Simulation summary

- trigonal Cd$_3$Hg$_3$Se$_5$Te (No. 156), -1.5% biaxial strain parallel to (10$\bar{1}$0): PBEsol E$_{strained}$ − E$_{unstrained}$ 2.531 meV per atom, direction-averaged in-plane stress σ$_{ip}$ (positive for tension) -0.957 GPa
- tetragonal ordered Mg$_{0.5}$Zn$_{0.5}$PbAs$_2$ (No. 82): PBEsol (remark: without LO-TO splitting) top zone-centre optical mode 298 cm^-1